Computed values

At the PET-OMAD-S (machine-learned potential) level, trigonal ordered YIn1.5Ga1.5N4 (P3m1, #156) (remark: without LO-TO splitting) shows a highest zone-center phonon frequency of 687 cm⁻¹.